First-principles data

Compound	Symmetry	System	Method	Remark	Result
ordered Al0.25Ga0.75N	-	two-dimensional crystal	PET-OMat-S (machine-learned potential)	-	frequency of the highest optical mode at Γ in the computed cell 833.9 cm^-1
Ge2Sb2Te5 (010) surface	#8	6.0 Å film	DFT (LDA)	-	ionization potential (IP) 4.75 eV
BaIn4Si3	#123	neutral In-on-Si antisite defect (In_Si) (8-fold site), 32-atom cell	DFT-PBE	-	mean outward NN displacement Δr around the defect 0.114 Å; largest displacement of a host atom 0.115 Å
InGa2As3 (100) surface	#44	6.1 Å film	DFT-PBEsol	-	EA 4.76 eV
K4NaCl5	Immm	(010) surface, 12.3 Å film	PET-OMAD-S (machine-learned potential)	-	surface energy 0.12 J m⁻²
ThHfPd6	#194	-	optB88-vdW	-	density of states within about 0.4 eV of the Fermi energy 0.252 states/eV per atom
NbW3S4Se4	Cm	sheet, 1 layer	rev-vdW-DF2	-	density of states within about 0.2 eV of the Fermi energy 0.437 states/eV per atom
CaCd2P2	#164	-	DFT-PBE	doubtful: it includes the strain energy of another functional's geometry	formation enthalpy -0.58 eV per atom